crystal & system & method & remark & result \\
\hline
a-InGaO (In:Ga = 3:1) & metal atom (of those within 4 Å) whose 1s level changes most at an O vacancy (charge +2) & r2SCAN ΔSCF & not checked against measurements; a learned potential made the glass; without the cell's charged background, about 0.2 eV higher per unit of positive charge; some sites aren't minima in HSE06; some sites include a lasting rearrangement of the glass & minimum In 3d core-level binding-energy shift over 27 In sites (relative to the In mean in the defect-free film) -0.18 eV; highest In 3d core-level shift among 27 In sites, relative to the mean In 3d binding energy of the defect-free film 0.79 eV; mean In 3d core-level binding-energy shift over the 6 sites bonded to 4 O (relative to the In mean in the defect-free film) 0.54 eV; mean In 3d core-level binding-energy shift over the 16 sites bonded to 5 O (relative to the In mean in the defect-free film) 0.34 eV; mean In 3d core-level binding-energy shift over the 5 sites bonded to 6 O (relative to the In mean in the defect-free film) 0.31 eV \\
a-InZnO (In:Zn = 5:1) & In atom (with a share of the trapped electrons; neighbours O at 2.10, 2.17 and 2.21 Å; nearest metal In at 2.82 Å; 3.06 Å from the defect) at interstitial H (charge -1; as a hydroxyl; nearest metals In at 2.6 Å, In at 2.8 Å, In at 2.8 Å, In at 2.8 Å and In at 2.8 Å) & HSE06 ΔSCF on r2SCAN geometries & not checked against measurements; a learned potential made the glass; it may ionize in a larger cell; metals trap two of the electrons, and in HSE06 such forms are almost never as stable as charge +1; includes a lasting rearrangement of the glass; without the cell's charged background, about 0.2 eV higher per unit of positive charge & ΔBE(In 3d) relative to the In mean in the defect-free film -0.34 eV \\
amorphous In-Ga-Zn oxide (In:Ga:Zn = 3:2:1) & In atom (with a share of the trapped electrons; neighbours O at 2.16, 2.22, 2.22 and 2.29 Å; nearest metal Zn at 3.01 Å; 1.89 Å from the defect) at an O vacancy (charge 0; the missing O was bonded to 3 In and 1 Zn; nearest metals In at 1.9 Å, Zn at 1.9 Å, In at 2.1 Å, In at 3.2 Å and Zn at 3.5 Å) & r2SCAN ΔSCF & not checked against measurements; a learned potential made the glass; it may ionize in a larger cell & ΔBE(In 3d) relative to the In mean in the defect-free film -0.57 eV \\
In-Ga-Zn oxide (amorphous, 2:1:2 metal atomic ratio) & In atom (neighbours O at 2.12, 2.18, 2.21, 2.23, 2.24 and 2.31 Å; nearest metal Ga at 3.11 Å), defect-free, melt-quenched sample 6 & LAK ΔSCF on r2SCAN geometries & not checked against measurements; a learned potential made the glass & ΔBE(In 3d) relative to the In mean in the defect-free film 0.15 eV \\